Formula & Symmetry & Case & Method & Remark & Result & experimental value \\
\hline
Ru4Co3Ir5 & C2 & - & PBEsol & - & electronic DOS in a window of about ±0.4 eV centered on the Fermi energy 1.095 states/eV per atom; spin polarization around the Fermi energy -3.30 %; highest spin magnetic moment among all atomic sites 0.486 μB; mixing enthalpy with respect to Immm RuCo2 and Immm RuIr2 -2.263 meV/atom & - \\
trigonal ordered SnPtS1.5Se2.5 & #156 & neutral Sn interstitial (Sn_i), 48-atom cell & rVV10 & - & electronic DOS in a window of about ±0.4 eV centered on the Fermi energy 0.277 states/eV per atom & - \\
tetragonal CaPtGeSi2 & #107 & Pb on the Ge site (Pb_Ge), 1 in 9 & HISS & - & electronic DOS in a window of about ±0.4 eV centered on the Fermi energy 0.227 states/eV per atom & - \\
tetragonal Sc4Ni5Zn & #123 & neutral C interstitial defect (C_i), 40-atom cell & HSE12s & doubtful: the cells may differ in a second way, such as a distortion that only some of them made, so their differences needn't come from the stated change & electronic DOS in a window of about ±0.4 eV centered on the Fermi energy 0.396 states/eV per atom & - \\
tetragonal Ta4Al5 & #139 & neutral Ta vacancy (V_Ta), 27-atom cell & r²SCAN+SOC & - & electronic DOS in a window of about ±0.4 eV centered on the Fermi energy 0.434 states/eV per atom & - \\
orthorhombic Sr5Ag3 & #69 & neutral Sr vacancy (V_Sr) (4-fold site), 32-atom cell & r²SCAN & - & electronic DOS in a window of about ±0.4 eV centered on the Fermi energy 0.682 states/eV per atom & - \\
PdPtCo2Ge2 & P4mm & neutral Co-on-Pd antisite, 24-atom cell & r²SCAN+rVV10 & - & electronic DOS in a window of about ±0.4 eV centered on the Fermi energy 0.508 states/eV per atom; spin polarization around the Fermi energy -52.60 %; net spin magnetization integrated over the cell 8.375 μB; highest spin magnetic moment among all atomic sites 1.477 μB & - \\
tistarite (Ti2O3) & - & - & PBEsol & - & electronic DOS in a window of about ±0.4 eV centered on the Fermi energy 0.584 states/eV per atom; Voigt–Reuss–Hill shear modulus 90.21 GPa; polycrystalline Young's modulus (Hill) 239.8 GPa; C11 354.6 GPa; C12 181.8 GPa; C13 174.5 GPa & shear modulus 94.5 GPa \\
monoclinic Sc6PtSe5 & #12 & - & HSE06 & - & electronic DOS in a window of about ±0.4 eV centered on the Fermi energy 0.297 states/eV per atom & - \\
monoclinic NbWCrN3 & #8 & - & r²SCAN & - & electronic DOS in a window of about ±0.4 eV centered on the Fermi energy 0.212 states/eV per atom; highest spin magnetic moment among all atomic sites 3.061 μB & - \\
Cu3AsS4 & P-43m & Au substituting for As, 1 in 4 & OFR2 & - & electronic DOS in a window of about ±0.4 eV centered on the Fermi energy 0.529 states/eV per atom & - \\
orthorhombic BaPdPb3 & #42 & - & r²SCAN+SOC & - & electronic DOS in a window of about ±0.4 eV centered on the Fermi energy 0.362 states/eV per atom & - \\
SrScPt2In & I-4m2 & neutral Pt vacancy, 25-atom cell & HSE06 & - & electronic DOS in a window of about ±0.4 eV centered on the Fermi energy 0.517 states/eV per atom & - \\
tetragonal CoPd6Zn & #123 & neutral H interstitial defect (H_i), 32-atom cell & PBEsol & - & electronic DOS in a window of about ±0.4 eV centered on the Fermi energy 1.064 states/eV per atom; spin polarization around the Fermi energy -32.54 %; net spin magnetization integrated over the cell 12.24 μB; highest spin magnetic moment among all atomic sites 2.066 μB & - \\
orthorhombic Ba2Mg6SiGe2 & #38 & - & r²SCAN & - & electronic DOS in a window of about ±0.4 eV centered on the Fermi energy 0.352 states/eV per atom; mixing enthalpy with respect to P-62m Ba2Mg6Ge3 and P-62m Ba2Mg6Si3 -0.058 meV/atom & - \\
triclinic Ti6CN2O3 & #2 & neutral C on the N site (C_N), 36-atom cell & r²SCAN+rVV10 & - & electronic DOS in a window of about ±0.4 eV centered on the Fermi energy 0.397 states/eV per atom & - \\